r²SCAN+D3(BJ) run on BSe in Fmm2, #42, 2D form, layer number N = 1 finished: formation energy = -0.16 eV per atom
r2SCAN run on Sc2MnNi3 in P63/mmc, #194 (remark: doubtful) finished: formation energy = -0.45 eV per atom
PBEsol run on Ca2YLu3O8 in Cm, #8 finished: formation energy = -3.44 eV per atom
r2SCAN run on TaSn2Se6 in C2/m, sheet, 1 layer (remark: doubtful: it includes the strain energy of another functional's geometry) finished: formation energy = -0.54 eV per atom
HSE06 run on SrPdTe in P-6m2 (remark: doubtful: it includes the strain energy of another functional's geometry) finished: formation energy = -1.40 eV per atom
PET-OMAD-S (machine-learned potential) run on La2AsTe in R-3m, #166 finished: formation energy = -1.47 eV per atom
SevenNet-l3i5 (machine-learned potential) run on Ta4Al5 in I4/mmm, #139 finished: formation energy = -0.30 eV per atom
PET-MAD-S 1.6 (machine-learned potential) run on LiGaS2 in I-42d, #122 finished: formation energy = -1.22 eV per atom